## bixbyite In2O3 [Ia-3], interstitial N, charge +2, C1 symmetry, local vibrational mode: the 2nd highest of 3, an asymmetric O-N-O stretch
PBEsol at r2SCAN's lattice results
remark: its lab check passed, but had no case like this
harmonic vibrational wavenumber: 1007 cm-1

## t-phase Hf0.5Zr0.5O2 (space group P42/nmc) with 6.25 cation% Ge, clamped to the polar phase's (001) plane at -1% biaxial strain, in its own lowest orientation, one quasi-random Hf15Zr15Ge2O64 cell
GGA-PBEsol results
remark: the same calculation in r2SCAN+rVV10 missed its lab check
mean strain-clamped static permittivity, electronic plus ionic: 45.7
static permittivity normal to the film at fixed strain, with its fourfold axis in the film's plane: 58.3
ε_min^S (static, smallest principal value): 19.2
intermediate principal static dielectric constant at constant strain: 57.8
ε_max^S (static, largest principal value): 60.2

## gaseous MoCl3(OtBu)⁻, quartet, anion of: (tert-butoxo)trichloromolybdenum
ωB97X-D3(BJ) results
Mo partial atomic charge (Hirshfeld): 0.50 e
least positive Hirshfeld charge at a single Cl center: -0.43 e
most positive stockholder (Hirshfeld) charge of any Cl atom: -0.35 e
Hirshfeld partial charge of the tert-butoxo ligand: -0.34 e
Hirshfeld Nα − Nβ for the Mo atom: 2.49
lowest Hirshfeld spin population on a single Cl atom: 0.11

## amorphous SiO2 with 4.1 OH/nm², reaction Ru(tmm)(CO)3 → Ru(tmm)(CO)2* + CO (Ru(tmm)(CO)3 = tricarbonyl(trimethylenemethane)ruthenium) at a full inhibitor layer of tris(dimethylamino)(methyl)silane (bound by SiMe(NMe2)3 + H* → SiC5H15N2* + C2H7N; 1.4 per nm²), less one molecule per cell,, 1.45 nm² cell, gas at 10 Pa
transition-state theory on ωB97M-V//r2SCAN+rVV10 results
remark: not checked against measurements; an unconfirmed saddle; one patch of a glass that a learned potential made; the slab has a lower form; with estimated vibrations
log10 of the site-normalized net reaction rate in s⁻¹ at 150 °C, with competing channels neglected: -12.0
log10 of the site-normalized net reaction rate in s⁻¹ at 250 °C, with competing channels neglected: -10.1
log10 of the site-normalized net reaction rate in s⁻¹ at 350 °C, with competing channels neglected: -8.7